Calculated properties

Q: What does r2SCAN+rVV10 on rescaled rev-vdW-DF2 geometries give for subsurface interstitial N under the Si-terminated hexagonal MoSi2(10-11) surface (least strongly bound atom of the N adlayer (9.8 nm⁻², 7 per cell), lowest-energy site at a depth of 2.15 to 4.3 Å, other adatoms remaining on the surface) (remark: the same calculation in rev-vdW-DF2 missed its lab check on pure metals; the layer reconstructs the surface, and other reconstructions may be lower; a whole plane shifted sideways, so it may depend on the slab's size)?
A: The energy with respect to surface-adsorbed N is 2.45 eV.